{"compound": "PbPdO3", "space_group": "Fd-3m", "method": "a learned potential, on a structure that the potential relaxed and DFT didn't", "MLIP-relaxed volume (no DFT relaxation) [Å³/atom]": 13.23, "formation energy from a machine-learning potential on its own relaxed structure without DFT relaxation [eV/atom]": -0.596, "machine-learned force field energy above the hull of competing phases (MLFF-optimised geometry, not optimised by DFT) [meV/atom]": 224}
{"compound": "Ag₅CuO₈", "space_group": "P1̄", "method": "r2SCAN+U", "magnetization M [μB/atom]": 0.00}
{"compound": "kesterite CuZn₂InS₄", "system": "wavelength: 405, thickness: 500, diameter: 20, bias: 1.2, gap: HSE06, bands: semilocal", "method": "HSE06, with r2SCAN's spin-orbit correction", "computed band gap energy Eg of the photodiode material [eV]": 1.99}
{"compound": "MgAl", "space_group": "Pmma", "method": "DFT-r2SCAN", "enthalpy of formation [eV/atom]": 0.02}
{"compound": "AlTeBr (001)", "space_group": "Pbca", "method": "r2SCAN+rVV10", "VBM depth below vacuum [eV]": 6.95}
{"compound": "Sc6In2O", "space_group": "Fm-3m", "method": "DFT-r2SCAN", "crystal density [g/cm3]": 4.73, "ΔE vs. competing phases [meV/atom]": 24, "E_coh per atom [eV/atom]": 4.58, "N(EF) [per eV per atom]": 0.72}
{"compound": "Zr₁₁Al₇", "space_group": "P3̄1m", "method": "DFT-PBEsol", "modulus of elasticity in shear [GPa]": 55, "Young's modulus [GPa]": 142}
{"compound": "TlSb₂O₆", "space_group": "P4₂/mnm", "method": "DFT-r2SCAN", "crystal density [g/cm3]": 7.63, "ΔE vs. competing phases [meV/atom]": 124, "E_coh per atom [eV/atom]": 3.95, "N(EF) [per eV per atom]": 0.11}
{"compound": "Mn5Sn7", "space_group": "I4mm", "system": "(101) surface", "method": "DFT-r2SCAN", "E_surf [J/m^2]": 0.71}
{"compound": "LuS₂ (201̄)", "space_group": "C2/m", "method": "r2SCAN+rVV10", "E_surf [J/m^2]": 0.60}
{"compound": "SrLaZnTl", "space_group": "F4̄3m", "method": "DFT-r2SCAN", "crystal density [g/cm3]": 6.81, "E_coh per atom [eV/atom]": 2.71, "N(EF) [per eV per atom]": 0.395}
{"compound": "Sr₂Pb (111)", "space_group": "Fm3̄m", "method": "DFT-r2SCAN", "VBM depth below vacuum [eV]": 2.70}
{"compound": "MoFe₂B₂", "space_group": "P4/mbm", "system": "gap: HSE06", "method": "Meep, on r2SCAN", "reticle-induced offset in best focus between two pitches [nm]": 5.8, "image contrast of the mask's dense lines [%]": 94.9}
{"compound": "post-perovskite CaSnO₃ (130)", "method": "DFT-r2SCAN", "E_surf [J/m^2]": 1.07}
{"compound": "Ge3Si2O(PO4)6", "space_group": "P-31c", "method": "DFT-HSE06", "computed band-gap energy [eV]": 6.59}
{"compound": "K2SiN2", "space_group": "Ibam", "method": "DFT-r2SCAN", "bulk elastic modulus [GPa]": 46}
{"compound": "ordered Sb₂Se₂.₅S₀.₅", "space_group": "R3̄m", "method": "r2SCAN+rVV10", "crystal density [g/cm3]": 5.69, "ΔE vs. competing phases [meV/atom]": 21, "E_coh per atom [eV/atom]": 3.05}
{"compound": "ZnNi₃O₇", "space_group": "R3̄", "method": "DFT-r2SCAN", "magnetization M [μB/atom]": 0.00}
{"compound": "GaCr₂Te₄", "space_group": "Fd3̄m", "method": "DFT-r2SCAN", "enthalpy of formation [eV/atom]": -0.43}
{"compound": "Mo₃CH₂", "space_group": "Immm", "method": "DFT-r2SCAN", "crystal density [g/cm3]": 8.98, "ΔE vs. competing phases [meV/atom]": 64, "E_coh per atom [eV/atom]": 4.94, "N(EF) [per eV per atom]": 0.44}
{"compound": "PtVB5P6O26", "space_group": "P2", "system": "(001) surface", "method": "DFT-r2SCAN", "E_surf [J/m^2]": 0.79}
{"compound": "Sb2Te2I", "space_group": "I4/mmm", "method": "DFT-r2SCAN", "current spin polarization (I_maj − I_min)/(I_maj + I_min) [%]": 0.00, "minimum directional plasma frequency [eV]": 0.81, "largest plasma energy ħω_p along any direction [eV]": 6.81, "bulk resistivity times mean free path, ρ0λ [10⁻¹⁶ Ω m²]": 20.3, "best-axis ρλ product [10⁻¹⁶ Ω m²]": 13.7, "(ρλ)_max (worst axis) [10⁻¹⁶ Ω m²]": 448.5}
{"compound": "Li2MgGa", "space_group": "F-43m", "system": "(111) surface", "method": "DFT-r2SCAN", "E_surf [J/m^2]": 0.73}
{"compound": "ErZr3Ru4", "space_group": "Im-3m", "method": "DFT-r2SCAN", "bulk elastic modulus [GPa]": 178}